Computed values

DFT-PBEsol gives site-exchange disorder in hexagonal VSi2 (P6222) (chemical long-range order 0.76 on a scale from 0 for random to 1 for ordered) a minimum interatomic distance r_min for V-V pairs of 2.42 Å, a minimum interatomic distance r_min for V-Si pairs of 2.35 Å and a minimum interatomic distance r_min for Si-Si pairs of 2.37 Å.

DFT-PBEsol predicts that a-Al3V (prepared by the melt-quenching technique) (remark: a learned potential made the glass) has a shortest d(V–V) of 2.24 Å, a shortest d(V–Al) of 2.44 Å and a shortest d(Al–Al) of 2.48 Å.